PBEsol run on SnS-type GeSe monolayer, at +2% strain along the zigzag axis with the other axis held, uniform polarization reversal at fixed lattice (remark: not checked against measurements) finished: polarisation switching barrier = 11.46 meV per 4-atom cell